DFT results

Calculations on the (112̄0) surface of Ca₄N₂BrI (R3̄m, #166) (5.6 Å thick film) with r²SCAN yield an electron affinity χ of 2.16 eV. Calculations on NaCuAgPS₄ (I4̄, #82) with r²SCAN yield a bulk modulus B of 53 GPa. With PBEsol+DMFT, we obtain for a substitutional Fe impurity at the Mn site in SrMnP (P4/nmm, #129) (substituted fraction x = 1/8) a maximum long-time d-shell magnetic moment in the paramagnetic phase of 2.287 μ_B and a largest instantaneous d-shell magnetic moment of 2.826 μ_B. With MS0, we obtain for neutral Sb on the As site in ordered AlAs₀.₂₅Sb₀.₇₅ (P3m1, #156) (72-atom simulation cell, with respect to the elemental phases) (remark: doubtful: it includes the strain energy of another functional's geometry) a ΔEf of 0.53 eV.